First-principles data

PBEsol ΔSCF on r²SCAN+rVV10 geometries run on (-111)-oriented monoclinic ZrO2 after surface hydroxylation (4.5 × 10¹⁴ OH/cm² in bridging sites), surface Zr atom (bonded to 6 O, and to O of the adsorbate; 1.6 Å below the adsorbate-free surface's top heavy atom; one of 2 alike) beside intact adsorbed hexafluoroacetylacetone (enol), adsorption density 0.75 nm⁻² (remark: its lab check passed, but had no case like this; its calibration, in a metal, may not carry over; at best metastable, as a reacted form is lower; a bond of the surface opens; less sure for a transition metal in a compound) finished: core-level Zr 3d5/2 binding energy (from the vacuum level of the adsorbate-free surface, calibrated to one measured line) = 185.61 eV